Calculated properties

formula, case, functional, remark, result
"Si0.5Ge0.5(100)-(2×1) surface, each dimer atom capped by one F", "etch step (*Ge)SiF3 + H(g) → *Ge• + SiHF3(g) (H• breaking the last Si-Ge back bond, from the Si side; once the site has reacted with 2 F2), at a site where one Si atom starts bonded to F at 1.56, F at 1.59, F at 1.59, Ge at 2.36 Å, 1.22 nm² cell", r2SCAN+rVV10, not checked against measurements; its electronic state is in doubt; one random arrangement of the alloy, "reaction energy from the separated reactants to the adsorbed products, before desorption -2.17 eV; energy of the desorbed gaseous product relative to its adsorbed state 0.61 eV"
clean TiN(100), "reaction RuO4 → RuO3* + O* at a full inhibitor layer of butanethiol (bound by BuSH → C4H9S* + ½ H2; 5.6 per nm²), 1.78 nm² cell", rev-vdW-DF2//r2SCAN+rVV10, "not checked against measurements; a surface atom is drawn up, over an unknown barrier; other bonds change too; the inhibitors move aside, over an unknown barrier; the reference layer relaxed to a lower form", ΔE_r for forming the adsorbed products from the non-interacting reactants -3.49 eV
the reaction CH3CCCCH* + O* → CH2CCCCH* + OH* on Mo(110), -, r2SCAN+rVV10//rev-vdW-DF2, not checked against measurements, reaction energy for separately adsorbed reactants and products 1.19 eV
the reaction COH* → OH* + C* on Si-terminated tetragonal MoSi2(112), -, optB88-vdW//rev-vdW-DF2, not checked against measurements; the surface itself rearranges, reaction energy for separately adsorbed reactants and products -1.02 eV
amorphous SiO2 with a surface OH concentration of 4.1 per nm², "reaction O-H* + O-SiPh(OMe)2* → (O)2SiPh(OMe)* + MeOH (later ligand exchange; following O-H* + SiPh(OMe)3 → O-SiPh(OMe)2* + MeOH; the grafted Si is bonded to one O of the surface), 1.45 nm² cell", rev-vdW-DF2//r2SCAN+rVV10, not checked against measurements; may be largely strain; one patch of a glass that a learned potential made, "reaction energy to the separated products 1.33 eV; ΔE(ads. products), pre-desorption reaction energy 0.95 eV; energy needed to release the adsorbed product into the gas phase 0.38 eV"
reaction Si3H8* + Cl* → SiH3SiH2SiH2* + HCl* on Ru/Si-terminated CsCl-type RuSi(110), -, rev-vdW-DF2, not checked against measurements; an adsorbate has partly split, reaction energy for separately adsorbed reactants and products 0.89 eV
splitting of chemisorbed Nb(CH3)2Cl2 into adsorbed Nb(CH3)2Cl and a chlorine adatom on Si-terminated NbSi2(10-12), -, optB88-vdW//rev-vdW-DF2, this method puts whole depositions too far uphill; the surface itself rearranges, reaction energy for separately adsorbed reactants and products -0.33 eV
"OH-covered Cu2O(100) (5.6 bridging OH per nm²), a model for native Cu oxide", "reaction O-H* + MoCl5 → O-MoCl4* + HCl at a full inhibitor layer of acetylacetone (enol) (bound by Hacac + OH* → C5H7O2* + H2O; 2.8 per nm²), less one molecule per cell,, 1.43 nm² cell", r2SCAN+rVV10, not checked against measurements, reaction energy between isolated reactants and isolated products -1.97 eV